Simulation summary

Compound  Space group  Case  Method  Remark  Surface energy [J/m2]
YSb3S6  P21/m  (100) surface  r2SCAN+rVV10  -  0.28
C₂MoY  Pnma  (001) slab  PBEsol  -  1.98
GeCl  R-3m  (0001) surface  r2SCAN+D4  -  0.07
Hf₄O  Cmce  (041) slab  r2SCAN  -  1.99
In₁₀S₁₄Sn  Pm  (102) slab  r2SCAN  perhaps lowered by a distortion  0.40
Ni₅Sr₂Zn₅  Pmmm  (012) slab, spin-restricted  r2SCAN  -  1.19
CaZn2As2  P-3m1  (20-21) surface  r2SCAN+rVV10  -  0.80
CuGeAsS  R3m  (0001) surface  r2SCAN+rVV10  -  0.49
Cu₂FeNa₃O₆  C2/m  (130) slab  r2SCAN+U  -  0.98
Ag₂HgS₃SeSi  Cm  (001) slab  r2SCAN  may be polar  0.90
Ca₂In₂O₅  Pnma  (110) slab  r2SCAN  -  1.36
AgZnZr  P6₃/mmc  (112̄0) slab  r2SCAN  -  1.61
Ag₂GeHgS₄  Pc  (032) slab  r2SCAN+rVV10  perhaps lowered by a distortion  0.40
CaNbO₃  Pnma  (210) slab  r2SCAN  -  1.41
Al₁₀Re₂Th  Cmcm  (011) slab  r2SCAN  -  1.69
CuIn₅Te₈  P4̄  (102) slab  r2SCAN+rVV10  -  0.45
MgPd₂Pt₅  I4/mmm  (112) slab  r2SCAN+rVV10  -  2.19
Pd5Te6  C2/m  (131) surface  r2SCAN  -  0.34
AgInSe₄Zn₂  I4̄2m  (110) slab  r2SCAN  -  0.38
GeK₂Se₄  P2₁/c  (100) slab  r2SCAN+rVV10  -  0.17
CTaTi₂  C2/m  (112̄) slab  r2SCAN  -  2.06
As₃Mg₂PSn₂  C2  (111̄) slab  r2SCAN  -  0.69
CaLaZn10  P6/mmm  (20-23) surface  r2SCAN  -  1.15
Co₂Fe₃  R3̄m  (011̄5) slab  r2SCAN  -  2.64
Cd₂SSe₂Zn  Imm2  (010) slab  r2SCAN  -  0.38
SrCaLaBiO6  P21  (112) surface  r2SCAN  may be polar  1.09
S₂Sc₂Te  P3̄m1  (011̄2) slab  r2SCAN+rVV10  -  0.55
CaAg10Zn2  Fmmm  (001) surface  r2SCAN  -  1.00
AlPaPt₂  P6₃/mmc  (101̄2) slab  r2SCAN  -  1.68
NOZr₆  P3̄1c  (101̄0) slab  r2SCAN  -  1.77
CaGa2Se4  Fddd  (011) surface  r2SCAN  -  0.39
As₂CaNiO₇  P2₁/c  (122̄) slab  r2SCAN+U  -  0.77